Calculated properties

1. Ta₂Si [I4/mcm], free-standing (101) slab, 1.17 nm thick,, 18 atomic layers thick, terminated on each side by Ta 0.34 Å above the next Si plane before relaxation, current in the [010] direction at 300 K: r2SCAN (remark: not checked against measurements) G_ball/W (ΔE_F = -0.2 eV) 4.62 G₀/nm, G_ball/W (ΔE_F = -0.1 eV) 4.64 G₀/nm, G_ball/W (ΔE_F = +0.1 eV) 3.77 G₀/nm, G_ball/W (ΔE_F = +0.2 eV) 4.03 G₀/nm
2. WSi₂ [I4/mmm], free-standing (110) slab, 1.14 nm thick,, 5-atomic-layer slab, ordered Cl adsorption on the top side at a coverage of 5.6 × 10¹⁴ atoms/cm², conduction along [11̄0] at 300 K: PBEsol + non-self-consistent spin-orbit coupling on rescaled r2SCAN geometries (remark: not checked against measurements) width-normalized ballistic conductance 5.72 G₀/nm, Sharvin conductance per unit area 0.390 ×10¹⁵ S/m², ratio of ballistic conductance per cross-sectional area to that of the bulk 2.96, σ/σ_bulk (same constant τ) 1.37, ballistic conductance ratio G/G_clean (same crystallographic direction) 0.914
3. Al₃Sc [Pm3̄m], free-standing (110) slab, 1.3 nm thick,, thickness 9 atomic layers, two Al-terminated surfaces, plus an ordered top-side O adlayer, areal density 4.2 at./nm², T = 300 K, I ∥ [001]: r2SCAN (remark: not checked against measurements) width-normalized ballistic conductance 7.71 G₀/nm, Sharvin conductance per unit area 0.459 ×10¹⁵ S/m², ratio of ballistic conductance per cross-sectional area to that of the bulk 0.791, σ/σ_bulk (same constant τ) 0.456, ballistic conductance ratio G/G_clean (same crystallographic direction) 0.745
4. TaSi2 [P6222], free-standing 1.75 nm thick (0001) film, 8 atomic layers, 300 K, current along [10-10]: r2SCAN (remark: not checked against measurements) width-normalized ballistic conductance 9.44 G₀/nm, Sharvin conductance per unit area 0.419 ×10¹⁵ S/m², ratio of ballistic conductance per cross-sectional area to that of the bulk 1.18, σ/σ_bulk (same constant τ) 0.805
5. Al3Ir [P63/mmc], free-standing 0.64 nm thick (11-20) film, 3 atomic layers, 300 K, current along [0001]: RPBE on rescaled r2SCAN geometries (remark: not checked against measurements) G_ball/W (ΔE_F = -0.2 eV) 3.88 G₀/nm, G_ball/W (ΔE_F = -0.1 eV) 3.48 G₀/nm, G_ball/W (ΔE_F = +0.1 eV) 3.50 G₀/nm, G_ball/W (ΔE_F = +0.2 eV) 3.15 G₀/nm
6. TaP [I4₁md], free-standing (001) slab, 1.14 nm thick,, asymmetric slab of 8 atomic layers, ordered N adlayer (9 atoms/nm²) on the Ta-terminated top surface, 300 K, transport along the higher-conductivity in-plane <100> direction: PBEsol + non-self-consistent spin-orbit coupling on rescaled r2SCAN geometries (remark: not checked against measurements) width-normalized ballistic conductance 6.02 G₀/nm, Sharvin conductance per unit area 0.411 ×10¹⁵ S/m², ratio of ballistic conductance per cross-sectional area to that of the bulk 11.5, σ/σ_bulk (same constant τ) 10.8
7. Au [Fm3̄m], free-standing (111) slab, 0.71 nm thick,, 3-atomic-layer slab, ordered H adsorption on the top side at a coverage of 6.8 × 10¹⁴ atoms/cm², conduction along [12̄1] at 300 K: PBEsol on rescaled r2SCAN geometries (remark: not checked against measurements) width-normalized ballistic conductance 6.84 G₀/nm, Sharvin conductance per unit area 0.750 ×10¹⁵ S/m², ratio of ballistic conductance per cross-sectional area to that of the bulk 0.849, σ/σ_bulk (same constant τ) 0.609, ballistic conductance ratio G/G_clean (same crystallographic direction) 0.816
8. WC [P6̄m2], free-standing (0001) slab, 1.28 nm thick,, thickness 9 atomic layers, two W-terminated surfaces, plus an ordered top-side F adlayer, areal density 6.8 at./nm², T = 300 K, I ∥ [112̄0]: PBEsol + non-self-consistent spin-orbit coupling on rescaled r2SCAN geometries (remark: not checked against measurements) G_ball/W (ΔE_F = -0.2 eV) 6.04 G₀/nm, G_ball/W (ΔE_F = -0.1 eV) 6.24 G₀/nm, G_ball/W (ΔE_F = +0.1 eV) 6.21 G₀/nm, G_ball/W (ΔE_F = +0.2 eV) 6.24 G₀/nm
9. Pt [Fm3̄m], free-standing (111) slab, 0.68 nm thick,, 3-atomic-layer slab, ordered N adsorption on the top side at a coverage of 7.5 × 10¹⁴ atoms/cm², conduction along [101̄] at 300 K: PBEsol + non-self-consistent spin-orbit coupling (remark: not checked against measurements) G_ball/W (ΔE_F = -0.2 eV) 8.34 G₀/nm, G_ball/W (ΔE_F = -0.1 eV) 7.97 G₀/nm, G_ball/W (ΔE_F = +0.1 eV) 7.58 G₀/nm, G_ball/W (ΔE_F = +0.2 eV) 7.70 G₀/nm
10. TaN [P-6m2], free-standing 3.03 nm thick (0001) film, 21 atomic layers, both faces Ta-terminated, 300 K, current along [11-20]: RPBE on rescaled r2SCAN geometries (remark: not checked against measurements; functionals differ widely on its moments) G_ball/W (ΔE_F = -0.2 eV) 12.6 G₀/nm, G_ball/W (ΔE_F = -0.1 eV) 11.4 G₀/nm, G_ball/W (ΔE_F = +0.1 eV) 7.89 G₀/nm, G_ball/W (ΔE_F = +0.2 eV) 6.69 G₀/nm
11. CoSi [P2₁3], free-standing (100) slab, 1.75 nm thick,, 32 atomic planes, top and bottom Co/Si-terminated and truncated 0.87 Å above the next Co/Si plane, ordered F adatoms on the top face at a coverage of 5.2 nm⁻², 300 K, in-plane transport along the less conducting <100> axis: r2SCAN (remark: not checked against measurements; magnetic here, unlike the bulk, perhaps spuriously; functionals differ widely on its moments) width-normalized ballistic conductance 3.51 G₀/nm, Sharvin conductance per unit area 0.155 ×10¹⁵ S/m², ratio of ballistic conductance per cross-sectional area to that of the bulk 2.36, σ/σ_bulk (same constant τ) 2.28, ratio of majority-spin to total ballistic conductance 44 %, ballistic conductance ratio G/G_clean (same crystallographic direction) 1.08
12. NbAs [I4₁md], free-standing (100) slab, 0.69 nm thick,, 4-atomic-layer slab, ordered N adsorption on the top side at a coverage of 2.4 × 10¹⁴ atoms/cm², conduction along [001] at 300 K: PBEsol on rescaled r2SCAN geometries (remark: not checked against measurements; functionals differ widely on its moments) width-normalized ballistic conductance 0.853 G₀/nm, Sharvin conductance per unit area 0.0961 ×10¹⁵ S/m², ratio of ballistic conductance per cross-sectional area to that of the bulk 4.33, σ/σ_bulk (same constant τ) 1.18, ratio of majority-spin to total ballistic conductance 58 %, ballistic conductance ratio G/G_clean (same crystallographic direction) 0.381
13. PtAl₂ [Fm3̄m], free-standing (110) slab, 1.88 nm thick,, number of atomic layers: 9, T: 300 K, transport axis: [11̄0]: RPBE on rescaled r2SCAN geometries (remark: not checked against measurements) width-normalized ballistic conductance 15.6 G₀/nm, Sharvin conductance per unit area 0.635 ×10¹⁵ S/m², ratio of ballistic conductance per cross-sectional area to that of the bulk 0.734, σ/σ_bulk (same constant τ) 0.566
14. Ni [Fm-3m], free-standing 1.4 nm thick (111) film, 7 atomic layers, 300 K, current along [1-21]: PBEsol (remark: not checked against measurements) width-normalized ballistic conductance 27.9 G₀/nm, Sharvin conductance per unit area 1.54 ×10¹⁵ S/m², ratio of ballistic conductance per cross-sectional area to that of the bulk 0.815, σ/σ_bulk (same constant τ) 0.825, ratio of majority-spin to total ballistic conductance 32 %
15. Os [P63/mmc], free-standing 0.65 nm thick (0001) film, 3 atomic layers, with 7.7 Cl atoms/nm² adsorbed in an ordered layer on the top face, 300 K, current along [1-100]: r2SCAN (remark: not checked against measurements; the adsorbed atoms are so close that they probably repel and overlap) width-normalized ballistic conductance 10.1 G₀/nm, Sharvin conductance per unit area 1.20 ×10¹⁵ S/m², ratio of ballistic conductance per cross-sectional area to that of the bulk 1.07, σ/σ_bulk (same constant τ) 0.910, ballistic conductance ratio G/G_clean (same crystallographic direction) 0.829
16. ZrSi₂ [Cmcm], free-standing (010) slab, 4.71 nm thick,, 31 atomic layers thick, terminated on each side by Si 2.14 Å above the next Zr plane before relaxation, current in the [100] direction at 300 K: RPBE on rescaled r2SCAN geometries (remark: not checked against measurements) width-normalized ballistic conductance 19.9 G₀/nm, Sharvin conductance per unit area 0.326 ×10¹⁵ S/m², ratio of ballistic conductance per cross-sectional area to that of the bulk 0.956, σ/σ_bulk (same constant τ) 0.797